[DFT-PBEsol] Heusler SnCo₂Mn, [110] axis strained uniaxially by -1.5% (remark: without LO-TO splitting): highest phonon wavenumber at q = 0 (without LO–TO splitting) = 258 1/cm
[GFN1-xTB (tight binding)] InGaAl2P4 in P-42m, +2.4% uniaxial strain along [001] (remark: without LO-TO splitting): highest phonon wavenumber at q = 0 (without LO–TO splitting) = 364 1/cm
[DFT-PBEsol] SrSe3 in Pc (remark: without LO-TO splitting): highest phonon wavenumber at q = 0 (without LO–TO splitting) = 249 1/cm
[r2SCAN+rVV10] ordered Hf₀.₅Zr₀.₂₅Ti₀.₂₅Se₂ in #12 (remark: without LO-TO splitting): highest phonon wavenumber at q = 0 (without LO–TO splitting) = 258 1/cm
[hybrid DFT (HSE06)] Al₄Ru₂Ti₃Sc₃ in #139, sheared by +6.75% between the [100] and [001] axes (remark: without LO-TO splitting): highest phonon wavenumber at q = 0 (without LO–TO splitting) = 378 1/cm
[DFT-PBEsol] W₅Nb₃ in #229 (remark: without LO-TO splitting): highest phonon wavenumber at q = 0 (without LO–TO splitting) = 264 1/cm
[PET-MAD-S 1.6 (machine-learned potential)] Sr₃PBr₃ in #221 (remark: without LO-TO splitting): highest phonon wavenumber at q = 0 (without LO–TO splitting) = 188 1/cm
[DFT-PBEsol] AgSr₂Ba₂ in #123 (remark: without LO-TO splitting): highest phonon wavenumber at q = 0 (without LO–TO splitting) = 136 1/cm
[hybrid DFT (HSE06)] ordered Mg₀.₆Cd₀.₄Se in #119, constrained to the Mg₃Hg₂Se₅ lattice (remark: without LO-TO splitting): highest phonon wavenumber at q = 0 (without LO–TO splitting) = 318 1/cm
[DFT-PBEsol] AlB3P2Bi2 in Cmm2 (remark: without LO-TO splitting): highest phonon wavenumber at q = 0 (without LO–TO splitting) = 704 1/cm
[MACE-MPA-0 (machine-learned potential)] InLuY₂O in #123, external pressure of 15 GPa (remark: without LO-TO splitting): highest phonon wavenumber at q = 0 (without LO–TO splitting) = 438 1/cm
[DFT-PBEsol] ordered Mg₀.₅Hg₀.₅S₀.₇₅Se₀.₂₅ in #156, constrained to the Mg₂Cd₂S₃Se lattice (remark: without LO-TO splitting): highest phonon wavenumber at q = 0 (without LO–TO splitting) = 354 1/cm
[rev-vdW-DF2] In₄AsP₂Te in #65 (remark: without LO-TO splitting): highest phonon wavenumber at q = 0 (without LO–TO splitting) = 186 1/cm
[DFT-PBEsol] ordered ZnS₀.₂₅Se₀.₇₅ in #8 (remark: without LO-TO splitting): highest phonon wavenumber at q = 0 (without LO–TO splitting) = 302 1/cm
[hybrid DFT (HSE06)] Al₃SnGd in #107, constrained to the GdGaAl₃ lattice (remark: without LO-TO splitting): highest phonon wavenumber at q = 0 (without LO–TO splitting) = 416 1/cm
[DFT-PBEsol] Ba3In2O6 in I4/mmm, +2% biaxial strain in the (110) plane, other dimensions held (remark: without LO-TO splitting): highest phonon wavenumber at q = 0 (without LO–TO splitting) = 532 1/cm
[DFT-PBEsol] delafossite PdRhO₂, [112̄0] axis strained uniaxially by -2% (remark: without LO-TO splitting): highest phonon wavenumber at q = 0 (without LO–TO splitting) = 672 1/cm [experiment: unstrained PdRhO2 (delafossite, R-3m): highest zone-centre phonon 664 cm⁻¹ (A1g, highest of Raman-active modes only, Raman scattering)]
[DFT-PBEsol] E-phase NiTiSi (remark: without LO-TO splitting): highest phonon wavenumber at q = 0 (without LO–TO splitting) = 436 1/cm
[hybrid DFT (HSE06)] Pb2ZrTiO6 in Cm, -1.5% biaxial strain in the (010) plane (remark: without LO-TO splitting): highest phonon wavenumber at q = 0 (without LO–TO splitting) = 763 1/cm
[DFT-PBEsol] PtGdMgGe₂ in #119 (remark: without LO-TO splitting): highest phonon wavenumber at q = 0 (without LO–TO splitting) = 310 1/cm
[DFT-PBEsol] antiperovskite Sr3PbO in Pm-3m, -2% biaxial strain in the (110) plane (remark: without LO-TO splitting): highest phonon wavenumber at q = 0 (without LO–TO splitting) = 274 1/cm
[DFT (r2SCAN)] Cd₂PbSeTe₂ in #8 (remark: without LO-TO splitting): highest phonon wavenumber at q = 0 (without LO–TO splitting) = 180 1/cm
[DFT (r2SCAN)] Pt₃NiSi₈ in #221 (remark: without LO-TO splitting): highest phonon wavenumber at q = 0 (without LO–TO splitting) = 416 1/cm
[PET-MAD-S 1.6 (machine-learned potential)] Ge₅C in #4 (remark: without LO-TO splitting): highest phonon wavenumber at q = 0 (without LO–TO splitting) = 539 1/cm